DFT results

| Crystal | Case | Method | Remark | Result |
|---|---|---|---|---|
| amorphous phase of In-Ga-Zn-O with 1:3:6 cation stoichiometry | H atom (neighbours Ga at 1.69 Å (which has 3 O), Zn at 1.73 Å (2 O); nearest O at 2.72 and 2.74 Å) at an O vacancy holding one H (charge 0; as H on metal; the missing O was bonded to 1 Ga and 3 Zn; nearest metals Zn at 1.8 Å, Ga at 1.9 Å, Zn at 2.2 Å, Zn at 2.7 Å and Zn at 3.5 Å) | LAK on r²SCAN geometries | not checked against measurements; a learned potential made the glass; it may ionize in a larger cell; this form is never the stable one in HSE06 | isotropic part of the ¹H hyperfine tensor 53.8 MHz; smallest-magnitude principal value of the ¹H hyperfine tensor 46.4 MHz; ¹H hyperfine coupling tensor principal component (intermediate in magnitude) 47.1 MHz; largest-magnitude principal value of the ¹H hyperfine tensor 67.7 MHz |
| amorphous In-Zn oxide (In:Zn = 1:5) | H atom (neighbours Zn at 1.81 Å (which has 4 O), In at 2.05 Å (5 O); nearest O at 2.29 and 2.46 Å) with the most spin in its sphere at interstitial H (charge 0; as H on metal; nearest metals Zn at 1.8 Å, In at 2.0 Å, Zn at 2.8 Å, Zn at 2.9 Å and Zn at 3.0 Å) | LAK on r²SCAN geometries | a learned potential made the glass; the structure isn't a minimum in HSE06; this form is never the stable one in HSE06 | isotropic part of the ¹H hyperfine tensor 832 MHz; smallest-magnitude principal value of the ¹H hyperfine tensor 828 MHz; ¹H hyperfine coupling tensor principal component (intermediate in magnitude) 831 MHz; largest-magnitude principal value of the ¹H hyperfine tensor 837 MHz |
| a-InGaZnO4 at a low density of 5.24 g/cm³ | H atom (neighbours Zn at 1.68 Å (which has 2 O), In at 1.90 Å (4 O); nearest O at 2.78 and 2.80 Å) at an O vacancy holding one H (charge 0; as H on metal; the missing O was bonded to 1 In and 2 Zn; nearest metals Zn at 1.9 Å, In at 2.4 Å, Zn at 2.9 Å, Ga at 3.1 Å and Ga at 3.4 Å) | r2SCAN | not checked against measurements; a learned potential made the glass; the structure isn't a minimum in HSE06; this form is never the stable one in HSE06 | isotropic part of the ¹H hyperfine tensor 48 MHz; smallest-magnitude principal value of the ¹H hyperfine tensor 43.3 MHz; ¹H hyperfine coupling tensor principal component (intermediate in magnitude) 45.2 MHz; largest-magnitude principal value of the ¹H hyperfine tensor 55.4 MHz |
| a-InZnO (In:Zn = 1:2) | H atom (neighbours Zn at 1.74 Å (which has 4 O), Zn at 1.79 Å (4 O), In at 2.30 Å (6 O); nearest O at 2.24 and 2.36 Å) with the most spin in its sphere at interstitial H (charge 0; as H on metal; nearest metals Zn at 1.7 Å, Zn at 1.8 Å, In at 2.3 Å, In at 2.7 Å and Zn at 3.5 Å) | LAK on r²SCAN geometries | a learned potential made the glass; this form is never the stable one in HSE06 | isotropic part of the ¹H hyperfine tensor 766 MHz; smallest-magnitude principal value of the ¹H hyperfine tensor 763 MHz; ¹H hyperfine coupling tensor principal component (intermediate in magnitude) 766 MHz; largest-magnitude principal value of the ¹H hyperfine tensor 768 MHz |
| a-GaZnO (Ga:Zn = 1:5) | H atom (neighbours Zn at 1.66 Å (which has 3 O), Zn at 1.72 Å (3 O); nearest O at 2.69 and 2.71 Å) at an O vacancy holding one H (charge 0; as H on metal; the missing O was bonded to 5 Zn; nearest metals Zn at 2.0 Å, Zn at 2.2 Å, Zn at 2.2 Å, Zn at 2.4 Å and Zn at 2.4 Å) | HSE06 on r²SCAN geometries | not checked against measurements; a learned potential made the glass; it may ionize in a larger cell; this form is never the stable one in HSE06 | isotropic part of the ¹H hyperfine tensor 41.7 MHz; smallest-magnitude principal value of the ¹H hyperfine tensor 38.1 MHz; ¹H hyperfine coupling tensor principal component (intermediate in magnitude) 38.6 MHz; largest-magnitude principal value of the ¹H hyperfine tensor 48.5 MHz |
| amorphous In-Ga-Zn oxide (In:Ga:Zn = 1:1:2) | H atom (neighbours Zn at 1.67 Å (which has 3 O), Zn at 1.68 Å (4 O); nearest O at 2.91 and 2.95 Å) at an O vacancy holding one H (charge 0; as H on metal; the missing O was bonded to 1 In and 2 Zn; nearest metals Zn at 1.8 Å, Zn at 2.2 Å, Zn at 2.8 Å, In at 3.0 Å and Zn at 3.3 Å) | LAK on r²SCAN geometries | not checked against measurements; a learned potential made the glass; it may ionize in a larger cell; this form is never the stable one in HSE06 | isotropic part of the ¹H hyperfine tensor 32.8 MHz; smallest-magnitude principal value of the ¹H hyperfine tensor 30.7 MHz; ¹H hyperfine coupling tensor principal component (intermediate in magnitude) 31.0 MHz; largest-magnitude principal value of the ¹H hyperfine tensor 36.8 MHz |
| a-GaZnO (Ga:Zn = 1:2) | H atom (neighbours Zn at 1.62 Å (which has 3 O), Zn at 1.89 Å (3 O), Zn at 2.24 Å (4 O); nearest O at 2.62 and 2.66 Å) at an O vacancy holding one H (charge 0; as H on metal; the missing O was bonded to 1 Ga and 3 Zn; nearest metals Zn at 1.7 Å, Zn at 1.9 Å, Zn at 2.3 Å, Ga at 2.7 Å and Zn at 3.3 Å) | HSE06 on r²SCAN geometries | not checked against measurements; a learned potential made the glass; this form is never the stable one in HSE06 | isotropic part of the ¹H hyperfine tensor 20.1 MHz; smallest-magnitude principal value of the ¹H hyperfine tensor 18.1 MHz; ¹H hyperfine coupling tensor principal component (intermediate in magnitude) 18.7 MHz; largest-magnitude principal value of the ¹H hyperfine tensor 23.6 MHz |
| a-InZnO (In:Zn = 2:1) | H that isn't a hydroxyl's at an O vacancy holding one H (charge 0; with one electron trapped on metals) | r2SCAN | not checked against measurements; a learned potential made the glass; such forms are almost never the stable ones; most sites may ionize in a larger cell; some sites aren't minima in HSE06 | average isotropic ¹H HFCC for 4 sites 81 MHz; min a_iso(¹H) over 4 sites 31 MHz; isotropic ¹H HFCC (max. of 4 sites) 190 MHz; 1σ spread in A_iso(¹H) across 4 sites 73 MHz |
| amorphous Ga2O3 | H atom (neighbours Ga at 1.58 Å (which has 3 O), Ga at 1.73 Å (5 O); nearest O at 2.46 and 2.48 Å) at an O vacancy holding one H (charge 0; as H on metal; the missing O was bonded to 3 Ga; nearest metals Ga at 2.2 Å, Ga at 2.4 Å, Ga at 2.6 Å, Ga at 3.1 Å and Ga at 3.3 Å) | HSE06 on r²SCAN geometries | not checked against measurements; a learned potential made the glass; this form is never the stable one in HSE06 | isotropic part of the ¹H hyperfine tensor 9.3 MHz; smallest-magnitude principal value of the ¹H hyperfine tensor 8.0 MHz; ¹H hyperfine coupling tensor principal component (intermediate in magnitude) 8.8 MHz; largest-magnitude principal value of the ¹H hyperfine tensor 11.1 MHz |
| amorphous phase of In-Ga-Zn-O with 2:1:1 cation stoichiometry | H atom (neighbours Zn at 1.80 Å (which has 4 O), Zn at 1.90 Å (4 O), In at 2.02 Å (5 O); nearest O at 2.21 and 2.33 Å) with the most spin in its sphere at interstitial H (charge 0; as H on metal; nearest metals Zn at 1.8 Å, Zn at 1.9 Å, In at 2.0 Å, Zn at 2.4 Å and Ga at 3.2 Å) | r2SCAN | a learned potential made the glass; this form is never the stable one in HSE06 | isotropic part of the ¹H hyperfine tensor 756 MHz; smallest-magnitude principal value of the ¹H hyperfine tensor 754 MHz; ¹H hyperfine coupling tensor principal component (intermediate in magnitude) 755 MHz; largest-magnitude principal value of the ¹H hyperfine tensor 760 MHz |
| a-GaZnO (Ga:Zn = 2:1) | H atom (neighbours Ga at 1.56 Å (which has 3 O), Zn at 1.95 Å (4 O); nearest O at 2.40 and 2.62 Å) at an O vacancy holding one H (charge 0; as H on metal; the missing O was bonded to 2 Ga and 1 Zn; nearest metals Zn at 1.6 Å, Ga at 1.9 Å, Ga at 2.2 Å, Zn at 3.3 Å and Zn at 3.6 Å) | HSE06 on r²SCAN geometries | not checked against measurements; a learned potential made the glass; this form is never the stable one in HSE06 | isotropic part of the ¹H hyperfine tensor 5.5 MHz; smallest-magnitude principal value of the ¹H hyperfine tensor 3.9 MHz; ¹H hyperfine coupling tensor principal component (intermediate in magnitude) 4.6 MHz; largest-magnitude principal value of the ¹H hyperfine tensor 7.9 MHz |
| amorphous phase of In-Ga-Zn-O with 2:1:3 cation stoichiometry | H atom (neighbours Zn at 1.83 Å (which has 4 O), Zn at 1.88 Å (4 O); nearest O at 2.20 and 2.26 Å) with the most spin in its sphere at interstitial H (charge 0; as H on metal; nearest metals Zn at 1.8 Å, Zn at 1.9 Å, Zn at 2.6 Å, Ga at 2.6 Å and Zn at 3.0 Å) | r2SCAN | a learned potential made the glass; the structure isn't a minimum in HSE06; this form is never the stable one in HSE06 | isotropic part of the ¹H hyperfine tensor 929 MHz; smallest-magnitude principal value of the ¹H hyperfine tensor 928 MHz; ¹H hyperfine coupling tensor principal component (intermediate in magnitude) 929 MHz; largest-magnitude principal value of the ¹H hyperfine tensor 930 MHz |
| amorphous phase of In-Ga-Zn-O with 2:3:1 cation stoichiometry | H atom (no metal; nearest O at 2.39 and 2.41 Å; H at 0.748 Å) at an O vacancy holding two H (charge +1; as H2; the missing O was bonded to 1 In, 2 Ga and 1 Zn; nearest metals Ga at 2.1 Å, Ga at 2.3 Å, In at 2.4 Å, Zn at 2.8 Å and Ga at 3.4 Å) | r2SCAN | not checked against measurements; a learned potential made the glass; this form is never the stable one in HSE06 | isotropic part of the ¹H hyperfine tensor 14.3 MHz; smallest-magnitude principal value of the ¹H hyperfine tensor 11.0 MHz; ¹H hyperfine coupling tensor principal component (intermediate in magnitude) 13.9 MHz; largest-magnitude principal value of the ¹H hyperfine tensor 18.0 MHz |
| a-GaZnO (Ga:Zn = 5:1) | H atom (neighbours Ga at 1.71 Å (which has 4 O), Ga at 1.84 Å (3 O); nearest O at 2.47 and 2.60 Å) at an O vacancy holding one H (charge 0; as H on metal; the missing O was bonded to 3 Ga; nearest metals Ga at 1.7 Å, Ga at 1.9 Å, Ga at 2.1 Å, Ga at 3.4 Å and Ga at 3.5 Å) | HSE06 on r²SCAN geometries | not checked against measurements; a learned potential made the glass; it may ionize in a larger cell; this form is never the stable one in HSE06 | isotropic part of the ¹H hyperfine tensor 147 MHz; smallest-magnitude principal value of the ¹H hyperfine tensor 135 MHz; ¹H hyperfine coupling tensor principal component (intermediate in magnitude) 137 MHz; largest-magnitude principal value of the ¹H hyperfine tensor 171 MHz |
| amorphous In-Ga oxide (In:Ga = 1:5) | H atom (nearest O at 0.994 and 2.52 Å; its O has Ga at 1.86 Å (which has 5 O), In at 2.14 Å (5 O)) at interstitial H (charge 0; as a hydroxyl; nearest metals Ga at 2.1 Å, Ga at 2.4 Å, In at 2.7 Å, Ga at 2.7 Å and Ga at 3.3 Å) | HSE06 on r²SCAN geometries | not checked against measurements; a learned potential made the glass; this form is never the stable one in HSE06 | isotropic part of the ¹H hyperfine tensor -15.8 MHz; smallest-magnitude principal value of the ¹H hyperfine tensor 28.5 MHz; ¹H hyperfine coupling tensor principal component (intermediate in magnitude) -35.1 MHz; largest-magnitude principal value of the ¹H hyperfine tensor -40.8 MHz |
| amorphous In-Ga-Zn oxide (In:Ga:Zn = 1:4:1) | H atom (neighbours Ga at 1.70 Å (which has 4 O), Zn at 1.81 Å (3 O); nearest O at 2.53 and 2.58 Å) at an O vacancy holding one H (charge 0; as H on metal; the missing O was bonded to 2 Ga and 1 Zn; nearest metals Ga at 1.8 Å, Ga at 2.0 Å, Zn at 2.1 Å, Ga at 2.9 Å and Ga at 3.6 Å) | LAK on r²SCAN geometries | not checked against measurements; a learned potential made the glass; it may ionize in a larger cell; this form is never the stable one in HSE06 | isotropic part of the ¹H hyperfine tensor 113 MHz; smallest-magnitude principal value of the ¹H hyperfine tensor 109 MHz; ¹H hyperfine coupling tensor principal component (intermediate in magnitude) 111 MHz; largest-magnitude principal value of the ¹H hyperfine tensor 119 MHz |
| amorphous Ga-Zn oxide (Ga:Zn = 1:1) | H that isn't a hydroxyl's at interstitial H (charge 0; with a neutral H atom or a hole on O) | LAK on r²SCAN geometries | a learned potential made the glass; such forms are almost never the stable ones; some sites aren't minima in HSE06; some sites ionize in HSE06 | average isotropic ¹H HFCC for 8 sites 794 MHz; min a_iso(¹H) over 8 sites 685 MHz; isotropic ¹H HFCC (max. of 8 sites) 1082 MHz; 1σ spread in A_iso(¹H) across 8 sites 137 MHz |
| amorphous phase of In-Ga-Zn-O with 1:1:4 cation stoichiometry | H atom (neighbours Zn at 1.76 Å (which has 4 O), Zn at 1.88 Å (5 O); nearest O at 2.26 and 2.57 Å) at interstitial H (charge 0; as H on metal; nearest metals Zn at 1.8 Å, Zn at 1.9 Å, Zn at 2.9 Å, Zn at 2.9 Å and Ga at 3.2 Å) | r2SCAN | a learned potential made the glass; this form is never the stable one in HSE06 | isotropic part of the ¹H hyperfine tensor 808 MHz; smallest-magnitude principal value of the ¹H hyperfine tensor 806 MHz; ¹H hyperfine coupling tensor principal component (intermediate in magnitude) 808 MHz; largest-magnitude principal value of the ¹H hyperfine tensor 809 MHz |
| amorphous phase of In-Ga-Zn-O with 2:1:2 cation stoichiometry | H atom (neighbours Zn at 1.78 Å (which has 4 O), In at 2.18 Å (4 O); nearest O at 2.37 and 2.42 Å) with the most spin in its sphere at an O vacancy holding two H (charge +1; as two H on metals; the missing O was bonded to 3 In and 1 Zn; nearest metals In at 2.0 Å, Zn at 2.1 Å, In at 2.3 Å, In at 2.5 Å and Zn at 3.6 Å) | LAK on r²SCAN geometries | a learned potential made the glass; the structure isn't a minimum in HSE06; this form is never the stable one in HSE06 | isotropic part of the ¹H hyperfine tensor 739 MHz; smallest-magnitude principal value of the ¹H hyperfine tensor 736 MHz; ¹H hyperfine coupling tensor principal component (intermediate in magnitude) 740 MHz; largest-magnitude principal value of the ¹H hyperfine tensor 740 MHz |
| a-InGaO (In:Ga = 2:1) | H atom (neighbours Ga at 1.60 Å (which has 3 O), Ga at 2.05 Å (4 O); nearest O at 2.52 and 2.69 Å) at an O vacancy holding one H (charge 0; as H on metal; the missing O was bonded to 2 In and 2 Ga; nearest metals Ga at 1.9 Å, Ga at 2.1 Å, In at 2.2 Å, In at 2.6 Å and Ga at 3.4 Å) | HSE06 on r²SCAN geometries | not checked against measurements; a learned potential made the glass; it may ionize in a larger cell; this form is never the stable one in HSE06 | isotropic part of the ¹H hyperfine tensor 30.3 MHz; smallest-magnitude principal value of the ¹H hyperfine tensor 22.5 MHz; ¹H hyperfine coupling tensor principal component (intermediate in magnitude) 23.5 MHz; largest-magnitude principal value of the ¹H hyperfine tensor 44.9 MHz |
| a-InGaO (In:Ga = 3:1) | H atom (neighbours Ga at 1.68 Å (which has 4 O), In at 1.88 Å (4 O); nearest O at 2.43 and 2.44 Å) at an O vacancy holding one H (charge 0; as H on metal; the missing O was bonded to 2 In and 1 Ga; nearest metals In at 2.0 Å, In at 2.1 Å, In at 3.4 Å, In at 3.5 Å and In at 3.7 Å) | LAK on r²SCAN geometries | not checked against measurements; a learned potential made the glass; this form is never the stable one in HSE06 | isotropic part of the ¹H hyperfine tensor 10.1 MHz; smallest-magnitude principal value of the ¹H hyperfine tensor 8.8 MHz; ¹H hyperfine coupling tensor principal component (intermediate in magnitude) 9.0 MHz; largest-magnitude principal value of the ¹H hyperfine tensor 12.6 MHz |
| amorphous phase of In-Ga-Zn-O with 1:3:2 cation stoichiometry | H atom (neighbours Zn at 1.68 Å (which has 3 O), Ga at 1.73 Å (3 O); nearest O at 2.58 and 2.83 Å) at an O vacancy holding one H (charge 0; as H on metal; the missing O was bonded to 2 Ga and 1 Zn; nearest metals Ga at 1.6 Å, Ga at 1.9 Å, Zn at 2.2 Å, Ga at 3.2 Å and Ga at 3.3 Å) | HSE06 on r²SCAN geometries | not checked against measurements; a learned potential made the glass; this form is never the stable one in HSE06 | isotropic part of the ¹H hyperfine tensor 220 MHz; smallest-magnitude principal value of the ¹H hyperfine tensor 214 MHz; ¹H hyperfine coupling tensor principal component (intermediate in magnitude) 215 MHz; largest-magnitude principal value of the ¹H hyperfine tensor 230 MHz |
| amorphous phase of In-Ga-Zn-O with 5:1:6 cation stoichiometry | H that isn't a hydroxyl's at an O vacancy holding one H (charge 0; with one electron trapped on metals) | LAK on r²SCAN geometries | not checked against measurements; a learned potential made the glass; such forms are almost never the stable ones; most sites may ionize in a larger cell; some sites aren't minima in HSE06 | average isotropic ¹H HFCC for 6 sites 77 MHz; min a_iso(¹H) over 6 sites 8 MHz; isotropic ¹H HFCC (max. of 6 sites) 297 MHz; 1σ spread in A_iso(¹H) across 6 sites 110 MHz |
| amorphous phase of In-Ga-Zn-O with 4:1:1 cation stoichiometry | H atom (neighbours Zn at 1.67 Å (which has 3 O), In at 2.14 Å (5 O); nearest O at 2.39 and 2.71 Å) at an O vacancy holding one H (charge 0; as H on metal; the missing O was bonded to 3 In and 1 Zn; nearest metals In at 1.9 Å, Ga at 1.9 Å, In at 2.5 Å, In at 3.0 Å and Zn at 3.0 Å) | r2SCAN | not checked against measurements; a learned potential made the glass; the structure isn't a minimum in HSE06; it may ionize in a larger cell; this form is never the stable one in HSE06 | isotropic part of the ¹H hyperfine tensor 97 MHz; smallest-magnitude principal value of the ¹H hyperfine tensor 95.0 MHz; ¹H hyperfine coupling tensor principal component (intermediate in magnitude) 95.0 MHz; largest-magnitude principal value of the ¹H hyperfine tensor 102 MHz |
| amorphous phase of In-Ga-Zn-O with 3:2:1 cation stoichiometry | H atom (no metal; nearest O at 2.77 and 2.83 Å; H at 0.766 Å) at an O vacancy holding two H (charge +1; as H2; the missing O was bonded to 2 In, 1 Ga and 1 Zn; nearest metals Ga at 2.0 Å, Zn at 2.6 Å, In at 2.8 Å, In at 3.1 Å and In at 3.6 Å) | LAK on r²SCAN geometries | not checked against measurements; a learned potential made the glass; it may ionize in a larger cell; this form is never the stable one in HSE06 | isotropic part of the ¹H hyperfine tensor -31.5 MHz; smallest-magnitude principal value of the ¹H hyperfine tensor -3.2 MHz; ¹H hyperfine coupling tensor principal component (intermediate in magnitude) -45.4 MHz; largest-magnitude principal value of the ¹H hyperfine tensor -45.8 MHz |
| a-InGaO (In:Ga = 1:1) | H atom (neighbours Ga at 1.64 Å (which has 4 O), In at 2.14 Å (5 O); nearest O at 2.49 and 2.56 Å) at an O vacancy holding one H (charge 0; as H on metal; the missing O was bonded to 1 In and 2 Ga; nearest metals In at 1.6 Å, Ga at 2.0 Å, Ga at 2.7 Å, Ga at 3.5 Å and In at 3.7 Å) | r2SCAN | not checked against measurements; a learned potential made the glass; this form is never the stable one in HSE06 | isotropic part of the ¹H hyperfine tensor 15.2 MHz; smallest-magnitude principal value of the ¹H hyperfine tensor 13.2 MHz; ¹H hyperfine coupling tensor principal component (intermediate in magnitude) 14.0 MHz; largest-magnitude principal value of the ¹H hyperfine tensor 18.4 MHz |
| amorphous In-Ga-Zn oxide (In:Ga:Zn = 3:1:2) | H atom (neighbours Zn at 1.73 Å (which has 4 O), In at 1.87 Å (5 O); nearest O at 2.36 and 2.39 Å) at interstitial H (charge 0; as H on metal; nearest metals Zn at 1.7 Å, In at 1.9 Å, In at 2.8 Å, Zn at 2.9 Å and Zn at 3.0 Å) | r2SCAN | a learned potential made the glass; the structure isn't a minimum in HSE06; this form is never the stable one in HSE06 | isotropic part of the ¹H hyperfine tensor 363 MHz; smallest-magnitude principal value of the ¹H hyperfine tensor 361 MHz; ¹H hyperfine coupling tensor principal component (intermediate in magnitude) 363 MHz; largest-magnitude principal value of the ¹H hyperfine tensor 366 MHz |